DFT results

compound, space group, system, functional, remark, highest-frequency Γ mode without LO–TO splitting [cm⁻¹]
Li3YSc2S3Te3, P31m, -0.8% biaxial strain in the (10-10) plane, PET-OMAD-S (machine-learned potential), without LO-TO splitting, 398
ordered Cd₀.₈₇₅Zn₀.₁₂₅Te, "P3m1, No. 156", -, DFT (r2SCAN), without LO-TO splitting, 181
ScFeO3, Amm2, on the lattice of TiFeO3, DFT (r2SCAN), without LO-TO splitting, 728
Mn₃FeB₂, "Fmm2, No. 42", -, PET-OMat-S (machine-learned potential), without LO-TO splitting, 594
half-Heusler SnIrTa, -, -, DFT (r2SCAN), without LO-TO splitting, 197
Mo₂Nb, "Cmcm, No. 63", -, hybrid DFT (HSE06), without LO-TO splitting, 271
gamma-molybdenum monocarbide, "P-6m2, No. 187", +1% (0001) biaxial strain, hybrid DFT (HSE06), without LO-TO splitting, 612
CB₄Cl₆O, "R3m, No. 160", at 1.5 GPa, PET-OMat-S+D3(BJ) (machine-learned potential), without LO-TO splitting, 2146
TiIr2Al, Fm-3m, -, hybrid DFT (HSE06), without LO-TO splitting, 318
ordered Zn₀.₅Cd₀.₅Se, "P-4m2, No. 115", -, PET-OMat-S (machine-learned potential), without LO-TO splitting, 207
Nb₂HfSi₂C₅, "R3m, No. 160", -, PET-OMat-S (machine-learned potential), without LO-TO splitting, 806
NiRhHf₂, "P4/mmm, No. 123", -, HISS, without LO-TO splitting, 172
HgCdSe2, Cm, -, DFT (r2SCAN), without LO-TO splitting, 183
Ta₂NbC₂, "R-3m, No. 166", -, hybrid DFT (HSE06), without LO-TO splitting, 658
NbAu2, P6/mmm, at 8 GPa, DFT (r2SCAN), without LO-TO splitting, 185
IrLiS₂, "R-3m, No. 166", -, BEEF-vdW, without LO-TO splitting, 324
HfCoZn, Cmcm, -0.75% uniaxial strain along [100], DFT (r2SCAN), without LO-TO splitting, 269
FeMn₂Ti₃, "P4/mmm, No. 123", -, DFT (r2SCAN), doubtful; without LO-TO splitting, 277
TiAgYS₄, "Imma, No. 74", -, PET-OMAD-S+D3(BJ) (machine-learned potential), without LO-TO splitting, 369
AlGa₅Sb₆, "Pmm2, No. 25", -, DFT (r2SCAN), without LO-TO splitting, 320
SrGe2Te3, P-3m1, -, rev-vdW-DF2, without LO-TO splitting, 155
In2Al3AsBi4, R3m, -, DFT (r2SCAN), without LO-TO splitting, 298
LaTaAsO, P4/nmm, on the lattice of LaTaPO, MACE-MPA-0 (machine-learned potential), without LO-TO splitting, 464
SnTi₂S₂Se₄, "P3m1, No. 156", constrained to the Hf₂SnS₂Se₄ lattice, rVV10, "doubtful: differences from other cells or methods may come from unequal k-meshes, smearings or other settings; without LO-TO splitting", 301
WSnCu₆Se₄S₄, "Imm2, No. 44", +2.4% (010) biaxial strain, DFT (PBEsol), without LO-TO splitting, 424
Zn₃PtSr₂, "R-3m, No. 166", -, MACE-MPA-0 (machine-learned potential), without LO-TO splitting, 131
PbThLi₂Se₄, "P2/m, No. 10", -, DFT (PBEsol), without LO-TO splitting, 241
AgLiLa₄Mg₆, "Fmm2, No. 42", -, DFT (r2SCAN), without LO-TO splitting, 306
Y₂H₂SeS₃, "Pm, No. 6", -, HSE06+D3(BJ), without LO-TO splitting, 2665
ZnCu₂SiSe₂Te₂, "Fmm2, No. 42", -, PET-OMAD-S (machine-learned potential), without LO-TO splitting, 364
SnAl₂Rh₂, "P-3m1, No. 164", constrained to the Rh₂In₂Sn lattice, hybrid DFT (HSE06), without LO-TO splitting, 224
ordered In₀.₂₅Ga₀.₅Al₀.₂₅, "R-3m, No. 166", -, DFT (PBEsol), without LO-TO splitting, 244